Computed values

Calculations on SiCl3CH3* on W(110) with optB88-vdW//rev-vdW-DF2 (remark: the same calculation in rev-vdW-DF2 missed its lab check on binding energies) yield a harmonic free energy of adsorption at 10 Pa (200 °C) of 0.53 eV, a harmonic free energy of adsorption at 10 Pa (300 °C) of 0.77 eV and a harmonic free energy of adsorption at 10 Pa (400 °C) of 1.01 eV.

With r²SCAN on r²SCAN+rVV10 geometries, we obtain for a surface O atom (bonded to Si, and to Hf of the adsorbate; 0.3 Å below the adsorbate-free surface's top heavy atom) beside the adsorbed product of the step O-HfBr3* + H2S → O-HfBr2(SH)* + HBr (earlier: HfBr4 binds at O-H and loses Br as HBr) on silanol-terminated SiO2 (α-cristobalite, (101) face) with 4.9 single ≡Si–OH sites per nm² (coverage 0.61 per nm²) (remark: the product may have lower forms) a Bader charge of O (ground state) of -1.43 e and a Bader charge of O (with the core hole, counting its charge) of -0.82 e.